Computed values

A Zn atom (bonded to 4 O; 3.72 Å from the defect) at interstitial H (charge -1; as H on metal; nearest metals Zn at 1.6 Å, Zn at 1.7 Å, In at 2.3 Å, Ga at 3.3 Å and Zn at 3.5 Å) in low-density a-InGaZnO<sub>4</sub> (ρ = 5.53 g/cm³) was studied in LAK on r²SCAN geometries (remark: such values missed their lab check; a learned potential made the glass; usually not the lowest form at this charge), where its ⁶⁷Zn quadrupolar coupling constant C_Q equals 29.8 MHz.
Interstitial Na in 3C-SiC (space group F-43m) (charge +1, no free-carrier scattering) was studied in HSE06 (partly with r²SCAN force constants) + T-matrix and Boltzmann transport (remark: the same calculation in r2SCAN missed its lab check on dopants that give free carriers; the defect's scattering is probably a little low; may not be converged in the phonon mesh), where its concentration of defects at which the phonon thermal conductivity at 300 K falls by 10% equals 6.8e+18 per cm³ and its concentration of defects at which the phonon thermal conductivity at 300 K falls by 50% equals 1.2e+20 per cm³.
Within r²SCAN+rVV10//rev-vdW-DF2, the reaction Mo(NH2)* → Mo* + NH2* on Mo/N-terminated β-Mo2N(001) (remark: this method puts whole depositions too far uphill) is found to have a reaction energy relative to isolated adsorbed species, without coadsorbate interactions of 0.65 eV.
gaseous Hf(CF3)Cl3 (name: trichloro(trifluoromethyl)hafnium) was studied in B2GP-PLYP-D3(BJ)//ωB97X-D3(BJ) (remark: not checked against measurements), where its vertical ionization potential equals 11.32 eV, its adiabatic ionisation potential (AIP) for forming the rearranged cation equals 9.80 eV, its electron affinity at the fixed neutral geometry equals 0.98 eV, its electron affinity E(optimized neutral) − E(optimized anion) equals 1.50 eV and its vertical detachment energy of the anion equals 2.42 eV.
subsurface interstitial H under the Al-terminated γ-TiAl(110) surface (indices of the four-atom cell, 1.5 H atoms/nm², most stable site up to 2.15 Å deep) was studied in r²SCAN+rVV10 on rescaled rev-vdW-DF2 geometries (remark: the same calculation in rev-vdW-DF2 missed its lab check on pure metals; the slab may have a lower magnetic state), where its H solution energy relative to half a gas-phase H<sub>2</sub> molecule (negative if exothermic) equals -0.09 eV and its E<sub>rel</sub> with respect to H_ads equals 0.50 eV.
Within PBE0-D3(BJ), the gas-phase reaction ZrCp2Cl2 + NH3 → ZrCpCl2(NH2) + CpH (remark: not checked against measurements) is found to have a ΔrH(298 K) of 85.4 kJ/mol and a reaction entropy at 298 K and 1 bar of 42 J/(mol K).
Within r²SCAN+rVV10, the reaction O-H* + Mo(PhEt)2 → O-Mo(PhEt)(PhEt·H)* (Mo(PhEt)2 = bis(ethylbenzene)molybdenum) at a full inhibitor layer of bis(dimethylamino)dimethylsilane (bound by SiMe2(NMe2)2 + H* → SiC4H12N* + C2H7N; 1.8 per nm²) on amorphous Al2O3 with 7.2 OH per nm² (1.11 nm² cell) (remark: a spectator ligand has slipped on or left its metal; an unconfirmed saddle; one patch of a glass that a learned potential made; the slab has a lower form) is found to have a net Bader charge of the reacting O atom at the TS of -1.44 e, a net Bader charge of the reacting H atom at the TS of 0.25 e, a net Bader charge of the reacting Mo atom at the TS of 1.36 e and a net Bader charge of the reacting C atom at the TS of -0.21 e.
Within PBE0-D3(BJ)//ωB97X-D3(BJ), the gas-phase ion-pair formation e⁻ + YH(OEt)2 → Y(OEt)2⁺ + H⁻ + e⁻ (remark: not checked against measurements) is found to have a thermochemical threshold E<sub>th</sub>(0 K) of 7.55 eV.